DFT results

compound  space group  case  theory  result
trigonal S7SeSn3Zr  P3m1  +2.25% shear strain between [11-20] and [1-100]  rVV10  energy relative to the unstrained cell 1.610 meV/atom; shear stress 0.960 GPa
cubic AlAsCa2O6  Fm-3m  -  MACE-MPA-0 (machine-learned potential)  formation energy -2.59 eV per atom
YGaH6  R-3m  -1% biaxial strain in the (0001) plane  rVV10  volume 8.6 Å³ per atom
monoclinic AsBa2Cl2SbSr2  P2/m  -  DD-RSH-CAM  calculated band gap 1.97 eV